Computed values

According to DFT-r2SCAN, the (10-10) surface plane of trigonal CaMn2P2 (P-3m1) (MnP termination above Ca) has a surface formation energy of 1.30 J m-2.

At the DFT-r2SCAN level, the (110) surface plane of antiperovskite Ni3InN (half a layer of Ni termination above NiInN) shows a surface formation energy of 1.57 J m-2.

At the DFT-r2SCAN level, the (101) surface of U2O2Te (I4/mmm) (ending in half a plane of Te over O) shows a surface formation energy of 0.81 J m-2.

At the DFT-r2SCAN level, the (100) surface plane of monoclinic Ba2Gd(BO3)2Cl (P21/m) (O termination above Ba) shows a surface formation energy of 0.60 J m-2.

At the r²SCAN+U level, the (10-1) surface plane of monoclinic FeO (C2/c) (FeO termination above FeO) shows a surface formation energy of 0.75 J m-2.

At the DFT-r2SCAN level, the (101) surface of BaZrN2 (P4/nmm) (ending in Ba over N) shows a surface formation energy of 1.15 J m-2.

At the DFT-r2SCAN level, the (110) surface plane of cubic Mg6Bi2PN (Fm-3m) (2 Mg termination above Mg2Bi2PN) shows a surface formation energy of 1.00 J m-2.

According to DFT-r2SCAN, the (101) surface of LaNi2Sn2 (P4/nmm) (ending in La over NiSn) has a surface formation energy of 1.27 J m-2.

At the r²SCAN+U level, the (110) surface plane of tetragonal ZnMn2O4 (I41/amd) (half a layer of Zn termination above 2 O) shows a surface formation energy of 1.31 J m-2.

According to r²SCAN+rVV10, the (001) surface plane of orthorhombic BiSbSe3 (Pnma) (Se termination above Sb) has a surface formation energy of 0.19 J m-2.

At the r²SCAN+rVV10 level, the (001) surface plane of tetragonal AuInSe2 (I-42m) (Au termination above 2 Se) shows a surface formation energy of 0.20 J m-2.

According to DFT-r2SCAN, the (100) surface plane of orthorhombic Ta2O5 (Pmmn) (Ta2O5 termination above Ta2O5) has a surface formation energy of 0.87 J m-2.